First-principles data

At the DFT-LDA level, the (110) surface of zinc-blende SiGe (space group F-43m) (5.9 Å film, hydrogen-capped) shows an electron affinity of 3.38 eV.
According to DFT-LDA, Si₂CGe (space group R3m) has a cell length a of 3.323 Å and a unit-cell edge length c of 18.01 Å.
According to GGA-PBEsol, a neutral Si interstitial in CoNi3Si8 (space group Cmmm) (24-atom cell, from the pure elements) has an E_f of 4.30 eV.
According to WC, the (110) facet of YAlSi (space group Cmcm) (7.4 Å thick film) has a vacuum work function of 3.62 eV.
At the HSE03 level, the (001) surface of alpha-cristobalite GeO2 (space group P41212) (9.1 Å film) shows an electron affinity of 5.85 eV.
According to PW91, Zr₂GeSiO₈ (space group I4̄) (remark: doubtful: it includes the strain energy of another functional's geometry) has a formation energy from the elements of -2.91 eV per atom.
According to GGA-PBE, a (001) film of LaTe (about 10 Å thick, with Ce for the outermost La) has a vacuum work function of 2.82 eV.
According to SCAN, Sn2GeSi (space group R3m) has a formation energy from the elements of 0.11 eV per atom.
At the GGA-PBE level, a neutral nitrogen vacancy (V_N) in willemite-II Si₃N₄ (28-atom host supercell) shows a net spin magnetisation per cell of 1 μB and a maximum site-projected spin moment of 0.265 μB.
According to GGA-PBEsol, a neutral nickel vacancy (V_Ni) in L12 CoNi₃ (space group Pm3̄m) (32-atom host supercell) has a density of states N(E) averaged over approximately EF ± 0.4 eV of 1.402 states/eV per atom, a spin polarisation near the Fermi level of -72.13 %, a net spin magnetisation per cell of 28.61 μB and a maximum site-projected spin moment of 1.739 μB.
According to optB86b-vdW, the (110) facet of chalcopyrite AgInSe₂ (13.1 Å thick film) has an electron affinity of 4.91 eV.
According to PBE0@PBE, the (110) facet of SiSe₂ (space group I4̄2d) (6.0 Å thick film) has a calculated minimum direct band gap of 3.521 eV.